Computed values

As2Cd2PbSb2Sn (space group P1, No. 1) by r2SCAN+rVV10 (remark: doubtful: it includes the strain energy of another functional's geometry) => alloy formation enthalpy from the Cc parent compounds CdSnAsSb and CdPbAsSb -0.121 meV atom⁻¹